## hexagonal NaBC (P63/mmc, #194)
HISS results
theoretical band gap: 2.09 eV